First-principles data

CaMg$_{2}$Hf$_{9}$N$_{3}$ (P$\bar{3}$m1) by HSE → computed band-gap energy 0.00 eV
Ti$_{3}$Co$_{2}$Al$_{3}$ (P$\bar{6}$2m), (10$\bar{1}$0) slab, 5.8 Å thick film by TM (remark: doubtful: it includes the strain energy of another functional's geometry) → E$_{surf}$ 2.84 J/m²
BaPt$_{3}$Ni$_{2}$ (P6/mmm), neutral point defect Pt$_\text{Ni}$, 36-atom supercell, referenced to the pure elements by SOGGA11 (remark: doubtful: it includes the strain energy of another functional's geometry) → E$_{form}$ 0.13 eV
ScZr3Cu4 (P4/mmm), (110) surface, 11.3 Å film by GGA-PBEsol → electron work function 3.72 eV
CrPtNi$_{3}$ (C2/m), (100) slab, 12.7 Å thick film by r²SCAN → electronic density of states near the Fermi level (within about 0.2 eV) 1.410 states/eV per atom
BaCoGa4 (Pmma), Cu substituting for Co, 1 in 4 by HSE → electronic density of states near the Fermi level (within about 0.4 eV) 0.300 states/eV per atom
Ti$_{4}$MnRh$_{3}$ (P4/mmm) by GGA-PBEsol → electronic density of states near the Fermi level (within about 0.2 eV) 0.832 states/eV per atom, isotropic shear modulus μ (Hill approximation) 62.01 GPa, Hill-averaged Young's modulus 169.3 GPa, C$_{11}$ 323.6 GPa, C$_{12}$ 120.3 GPa, C$_{13}$ 183.8 GPa
pyrite-type PbO$_{2}$, (110) slab, 3.8 Å thick film by GGA-PBEsol → ionization potential (IP) 7.32 eV
CdSn$_{2}$I$_{6}$ (C2/m), two-dimensional crystal, 2 monolayers by rVV10 → electron affinity (EA) 4.26 eV
MoPd$_{12}$ (Im$\bar{3}$), (001) slab, 3.7 Å thick film by TM (remark: doubtful: it includes the strain energy of another functional's geometry) → E$_{surf}$ 2.26 J/m²
K3Ta2BiO9 (P-3m1), W substituting for Ta, 1 in 4 by r²SCAN → net magnetic moment of the simulation cell (spin only) 1 μ_B, highest spin moment of any atom 0.219 μ_B
Ag$_{7}$CuAu (Cm) by EAM (force field) → polycrystalline shear wave velocity 1.695 km/s, elastic-constant Debye temperature T$_{D}$ 223.2 K
AgSn$_{5}$ (Fmmm) by TM → electronic density of states near the Fermi level (within about 0.4 eV) 0.443 states/eV per atom
Co$_{5}$Ni$_{3}$ (Cmmm), point defect Pt$_\text{Co}$ (site 1 of 3), 1 in every 20 substituted by PET-OMat-S (machine-learned potential) → substitution energy E$_{sub}$ -0.20 eV
MnCuGa (P$\bar{6}$m2), (11$\bar{2}$0) slab, 4.1 Å thick film by GGA-PBEsol → E$_{surf}$ 1.64 J/m²
RhNiCu$_{2}$ (R$\bar{3}$m), (11$\bar{2}$0) slab, 5.1 Å thick film by GGA-PBEsol → net spin moment 0.35 Bohr magnetons per atom
HCuOF (P2$_{1}$/c), point defect Zn$_\text{Cu}$, 1 in every 8 substituted by GGA-PBEsol (remark: doubtful) → computed largest eigenvalue gap in the neighborhood of the Fermi level 1.787 eV
L12 FePd$_{3}$, point defect Ca$_\text{Pd}$, 1 in every 24 substituted by r2SCAN+rVV10 (remark: doubtful: it includes the strain energy of another functional's geometry) → substitution energy E$_{sub}$ 0.14 eV
ordered In$_{0.125}$Ga$_{0.25}$Al$_{0.625}$N (Pmm2), neutral point defect v$_\text{N}$ (site 2 of 6), 32-atom supercell, referenced to the pure elements by r²SCAN → E$_{form}$ 4.73 eV
AgCo2GaF8 (Cmmm), Zn substituting for Ag, 1 in 4 by vdW-DF2 (remark: not the ground state) → net magnetic moment of the simulation cell (spin only) 23 μ_B, highest spin moment of any atom 2.601 μ_B
ordered Zr$_{0.4}$Ti$_{0.6}$N (Immm), (010) slab, 4.4 Å thick film by GGA-PBEsol (remark: doubtful) → electronic density of states near the Fermi level (within about 0.2 eV) 0.486 states/eV per atom
Sr$_{2}$CdSb$_{2}$ (Cmc2$_{1}$), (100) slab, 7.1 Å thick film by HISS → ionization potential (IP) 4.30 eV
TiV5 (Cmmm), (100) surface, 8.6 Å film by r²SCAN → mean distance to the closest neighbouring atom 2.502 angstrom, film thickness t from the outermost nuclear positions 6.665 angstrom, minimum distance between any two atoms 2.455 angstrom
Fe6Co2N (I4/mmm), (101) surface, 8.2 Å film by MACE-MPA-0 (machine-learned potential) → E$_{surf}$ 2.46 J/m²